Computed values

Within r2SCAN meta-GGA, NbSiC2 (space group P3m1, no. 156) (remark: doubtful) is found to have a resistivity from phonons at 300 K (in the basal plane) of 156.2 μΩ cm, a resistivity from phonons at 300 K (along c) of 124.4 μΩ cm, an electron-phonon coupling constant λ of 2.222 and an electrons' mean free path at 300 K of 0.981 nm.

Within r2SCAN meta-GGA, alpha-zirconium is found to have a resistivity from phonons at 300 K (in the basal plane) of 44.36 μΩ cm, a resistivity from phonons at 300 K (along c) of 37.95 μΩ cm and an electrons' mean free path at 300 K of 3.929 nm. Experimentally, Zr (P63/mmc) has a resistivity of 40.5 μΩ cm (hcp, 273 K) and a resistivity of 40 μΩ cm (hcp, 293 K).